GaAlP₂ (P2₁/m) by DFT (PBEsol) -> lowest ω_opt(Γ) (< 0 if imaginary) 66.71 cm-1, isotropic average of the lattice thermal conductivity tensor at 300 K 33.27 W/(m·K), isotopically pure lattice thermal conductivity κ_pure at 300 K, averaged over x, y and z 34.10 W/(m·K)